First-principles data

| Crystal | Symmetry | System | expt. | Method | Remark | Result |
|---|---|---|---|---|---|---|
| monoclinic HfIrGe2Si2 | C2, no. 5 | P = 5 GPa | - | LDA | - | density of electronic states g(E) within roughly 0.2 eV on either side of the Fermi level 0.478 states/eV per atom |
| orthorhombic Ga5P2Bi3 | Imm2, no. 44 | -4.5% (100) biaxial strain, out-of-plane dimension fixed | - | GGA-PBE | doubtful: the k-mesh, or the interpolation on it, may be too coarse | density of electronic states g(E) within roughly 0.2 eV on either side of the Fermi level 0.061 states/eV per atom |
| tetragonal Pt6InBi | P4/mmm, no. 123 | - | - | r²SCAN | - | density of electronic states g(E) within roughly 0.2 eV on either side of the Fermi level 0.395 states/eV per atom |
| TiAs | Fm-3m | -1.5% biaxial strain in the (001) plane | - | GGA-PBE | - | density of electronic states g(E) within roughly 0.2 eV on either side of the Fermi level 0.770 states/eV per atom; Fermi velocity averaged over the Fermi surface 4.382 10⁵ m/s; strain energy 7.665 meV atom⁻¹; average of the two in-plane principal stresses (tension taken as positive) -4.946 GPa |
| orthorhombic IrNiSi2 | Pmn21, no. 31 | shear strain of +0.75% between the [100] and [001] directions | - | GGA-PBEsol | - | density of electronic states g(E) within roughly 0.2 eV on either side of the Fermi level 0.174 states/eV per atom; strain energy 0.275 meV atom⁻¹; τ_shear 0.890 GPa |
| C15 TaV2 | - | using the HfV2 cell parameters | - | GGA-PBEsol | - | density of electronic states g(E) within roughly 0.2 eV on either side of the Fermi level 1.450 states/eV per atom |
| hexagonal WReSe4 | P-6m2, no. 187 | - | - | LDA | - | density of electronic states g(E) within roughly 0.2 eV on either side of the Fermi level 0.624 states/eV per atom |
| monoclinic MoSn2Te6 | C2/m, no. 12 | - | - | LDA | - | density of electronic states g(E) within roughly 0.2 eV on either side of the Fermi level 0.628 states/eV per atom |
| orthorhombic WMoN2 | Pmm2, no. 25 | - | - | r²SCAN | - | density of electronic states g(E) within roughly 0.2 eV on either side of the Fermi level 0.505 states/eV per atom |
| rhombohedral SrLa2FeO6 | R-3, no. 148 | - | - | LDA | - | density of electronic states g(E) within roughly 0.2 eV on either side of the Fermi level 0.565 states/eV per atom; spin polarization ratio near the Fermi energy -100 %; maximum local spin moment 1.617 μ_B |
| hexagonal BaPbH4 | P-6m2, no. 187 | - | - | LDA | - | density of electronic states g(E) within roughly 0.2 eV on either side of the Fermi level 0.051 states/eV per atom |
| FeCo9 | P-6m2 | at 4.5 GPa | - | GGA-PBE | - | density of electronic states g(E) within roughly 0.2 eV on either side of the Fermi level 0.940 states/eV per atom; spin polarization ratio near the Fermi energy -59.63 %; maximum local spin moment 2.326 μ_B |
| cubic NiO | Fm-3m, no. 225 | (001) in-plane biaxial strain of +1.5% | unstrained NiO (Fm-3m): ordered moment 1.8 μB (for Ni, neutron diffraction) | TPSS | not the ground state | density of electronic states g(E) within roughly 0.2 eV on either side of the Fermi level 0.251 states/eV per atom; Fermi velocity averaged over the Fermi surface 2.529 10⁵ m/s; spin polarization ratio near the Fermi energy 14.01 %; maximum local spin moment 1.605 μ_B |
| tetragonal TiTaCo6 | P4/mmm, no. 123 | (100) in-plane biaxial strain of +4.5% | - | GGA-PBEsol | - | density of electronic states g(E) within roughly 0.2 eV on either side of the Fermi level 1.108 states/eV per atom; spin polarization ratio near the Fermi energy -75.32 %; maximum local spin moment 1.131 μ_B |
| monoclinic PtCu3 | P2/m, no. 10 | - | - | GGA-PBEsol | - | density of electronic states g(E) within roughly 0.2 eV on either side of the Fermi level 0.406 states/eV per atom; Fermi velocity averaged over the Fermi surface 6.127 10⁵ m/s |
| hexagonal Hf4AlGeC2 | P-6m2, no. 187 | using the Ti4AlGeC2 cell parameters | - | LDA | - | density of electronic states g(E) within roughly 0.2 eV on either side of the Fermi level 0.348 states/eV per atom |
| CaSi2 | P-3m1 | on the lattice of BaSi2 | - | GGA-PBEsol | - | density of electronic states g(E) within roughly 0.2 eV on either side of the Fermi level 0.212 states/eV per atom |
| NbWSe4 | - | sheet | - | r²SCAN | - | density of electronic states g(E) within roughly 0.2 eV on either side of the Fermi level 0.515 states/eV per atom |
| trigonal CuGaOTe | P3m1, no. 156 | P = 3 GPa | - | GGA-PBEsol | - | density of electronic states g(E) within roughly 0.2 eV on either side of the Fermi level 0.480 states/eV per atom; Fermi velocity averaged over the Fermi surface 4.537 10⁵ m/s |
| tetragonal LiAuF2 | P4/mmm, no. 123 | - | - | GGA-PBE | doubtful | density of electronic states g(E) within roughly 0.2 eV on either side of the Fermi level 0.070 states/eV per atom |
| cubic ScAg2In | Fm-3m, no. 225 | - | - | GGA-PBEsol | - | density of electronic states g(E) within roughly 0.2 eV on either side of the Fermi level 0.410 states/eV per atom; Fermi velocity averaged over the Fermi surface 6.146 10⁵ m/s |
| orthorhombic Ag5PdSn2 | Pmm2, no. 25 | - | - | AM05 | - | density of electronic states g(E) within roughly 0.2 eV on either side of the Fermi level 0.292 states/eV per atom |
| trigonal In2GaNAs2 | P3m1, no. 156 | - | - | GGA-PBE | - | density of electronic states g(E) within roughly 0.2 eV on either side of the Fermi level 0.112 states/eV per atom |
| L11 PtCu | R-3m | +2% biaxial strain in the (0001) plane | - | LDA | - | density of electronic states g(E) within roughly 0.2 eV on either side of the Fermi level 0.434 states/eV per atom; Fermi velocity averaged over the Fermi surface 7.116 10⁵ m/s; average of the two in-plane principal stresses (tension taken as positive) 8.274 GPa |